DFT results

| formula | symmetry | theory | remark | hole mass (harmonic mean over directions) [m_e] |
|---|---|---|---|---|
| TlAgPtF6 | P312 | DFT (PBEsol) | doubtful | 3.767 |
| LiCN | Pnma | DFT (PBEsol) | doubtful | 6.197 |